amorphous InGaZnO4, O atom (bonded to 1 Ga and 3 Zn; 2.88 Å from the defect) at an O vacancy holding one H (charge +1; as H on metal; the missing O was bonded to 1 In, 1 Ga and 2 Zn; nearest metals Ga at 2.0 Å, Zn at 2.2 Å, Zn at 2.4 Å, In at 3.0 Å and Ga at 3.1 Å); LAK on r2SCAN geometries (remark: such values missed their lab check; a learned potential made the glass); nuclear quadrupole coupling constant C_Q of ¹⁷O: 1.46 MHz
amorphous InGaZnO_x (In/Ga/Zn molar ratio 10/1/1), O atom (bonded to 3 In and 1 Zn; 3.63 Å from the defect) at interstitial H (charge -1; as a hydroxyl; nearest metals In at 2.5 Å, In at 2.8 Å, In at 2.8 Å, Ga at 2.8 Å and Zn at 2.9 Å); LAK on r2SCAN geometries (remark: such values missed their lab check; a learned potential made the glass; it may ionize in a larger cell; metals trap two of the electrons, and in HSE06 such forms are almost never as stable as charge +1; includes a lasting rearrangement of the glass); nuclear quadrupole coupling constant C_Q of ¹⁷O: 1.98 MHz